When BaMg₂S₃ (Immm) is calculated with HSE06, the calculated band gap is 2.92 eV. We ran PBEsol on Be₂HgMg₂S₅ (I-4m2) (at 1.5 GPa) and found that its calculated smallest direct gap is 2.097 eV.